elementary step SiH4* → SiH3* + H* on F-covered Ru(0001) with 11.8 preadsorbed F atoms per nm², 1.02 nm² cell by harmonic transition-state theory on r²SCAN+rVV10//rev-vdW-DF2 (remark: the same calculation in rev-vdW-DF2 missed its lab check on clean surfaces' barriers; the barrier may be too high, as the path starts above the reactants' lowest state; the layer rearranges into a higher form than its reference, and a lower one may exist; a lower path, on which other bonds change too, may exist; the barrier may be too low, as DFT didn't follow the whole path) => log10 of the forward rate constant in s⁻¹ (200 °C) 5.8, log10 of the forward rate constant in s⁻¹ (300 °C) 7.2, log10 of the forward rate constant in s⁻¹ (400 °C) 8.1
the reaction MoI4* → MoI3* + I* on Mo(110) precovered with 14.3 Zn per nm², 1.12 nm² cell by harmonic transition-state theory on rev-vdW-DF2 (remark: this method missed its lab check on clean surfaces' barriers; may be too fast, as any rise to the separated fragments isn't counted) => log10 of the forward rate constant in s⁻¹ (200 °C) 8.8, log10 of the forward rate constant in s⁻¹ (300 °C) 9.5, log10 of the forward rate constant in s⁻¹ (400 °C) 9.9, log10 of the reaction probability per collision from the gas (300 °C) 0.0
the reaction IrCp(CO)2* → Ir(cyclo[CCHCHCHCH])(CO)2* + H* on Ir(111) precovered with 5.6 NH per nm², 1.61 nm² cell by harmonic transition-state theory on r²SCAN+rVV10//rev-vdW-DF2 (remark: the same calculation in rev-vdW-DF2 missed its lab check on clean surfaces' barriers; the layer rearranges into a lower form than its reference; the layer has a lower arrangement that the search missed; counts from the reactant's rearranged layer; the top may be too high, as its layer is in a higher form than the reactant's; the search may have missed a lower arrangement of the layer; may be too fast, as any rise to the separated fragments isn't counted) => log10 of the forward rate constant in s⁻¹ (200 °C) -1.3, log10 of the forward rate constant in s⁻¹ (300 °C) 1.1, log10 of the forward rate constant in s⁻¹ (400 °C) 2.9
CHCCHCCHO* → CHCCHCCO* + H* on Rh(100) by harmonic transition-state theory on r²SCAN+rVV10//rev-vdW-DF2 (remark: the same calculation in rev-vdW-DF2 missed its lab check on barriers) => log10 of the forward rate constant in s⁻¹ (200 °C) 4.3, log10 of the forward rate constant in s⁻¹ (300 °C) 6.0, log10 of the forward rate constant in s⁻¹ (400 °C) 7.2, log10 of the backward rate constant in s⁻¹ (300 °C, per site at unit coverages) 4.3
the reaction Al(CH3)2F* → Al(CH3)F* + CH3* on Al-terminated D023-ZrAl3(110) by harmonic transition-state theory on RPBE//rev-vdW-DF2 => log10 of the forward rate constant in s⁻¹ (200 °C) 12.8, log10 of the forward rate constant in s⁻¹ (300 °C) 12.8, log10 of the forward rate constant in s⁻¹ (400 °C) 12.8, log10 of the backward rate constant in s⁻¹ (300 °C, per site at unit coverages) 10.1, log10 of the reaction probability per collision from the gas (300 °C) -0.1